Computed values

crystal, space group, case, functional, result
NiSc6N4, I4/mmm, -, r²SCAN, shear modulus of elasticity 106 GPa; Young's modulus E 261 GPa
trigonal Al₂GaC, P3̄m1, -, r²SCAN, total magnetic moment per atom 0.0 Bohr magnetons per atom
trigonal NbBa₂Li₃P₄, P3̄m1, -, HSE, total magnetic moment per atom 0.0 Bohr magnetons per atom
rhombohedral ordered Mg₀.₈Zn₀.₂Se₀.₂S₀.₈, R3m, "temperature: 300, grain: 20", r²SCAN, "r2SCAN Boltzmann-transport lattice thermal conductivity κl along the best-conducting direction at 300 K 20.25 W m-1 K-1; r2SCAN-BTE orientationally averaged lattice thermal conductivity at 300 K in the isotopically pure limit 16.72 W m-1 K-1; four-phonon scattering rate of heat-carrying phonons normalized to their total rate at 300 K (Boltzmann equation, r2SCAN functional) 10.9 %; phonon mean free path at 50% cumulative lattice thermal conductivity at 300 K (BTE, r2SCAN) 44.9 nm; r2SCAN phonon thermal conductivity in the a direction at 300 K from Boltzmann transport theory 20.25 W m-1 K-1; phonon thermal conductivity along b at 300 K from r²SCAN Boltzmann transport calculations 20.25 W m-1 K-1"
tetragonal VRuO₄, I4₁md, -, r²SCAN, computed bandgap energy 0.0 eV
orthorhombic Pd₆Ba₅, Cmmm, -, r²SCAN, "photon-energy span of the hyperbolic band 0.00 eV; CIELAB chroma C*ab 2; color coordinate L* 70; a* (+ red, − green) 2; yellowness (b*) 1; minimum ħω_p over polarizations 1.34 eV"
monoclinic AuLa₂LiO₆, P2₁/c, -, r²SCAN, shear modulus of elasticity 53 GPa; Young's modulus E 136 GPa
trigonal Y₄O₅S, P3̄m1, -, HSE, computed bandgap energy 4.2 eV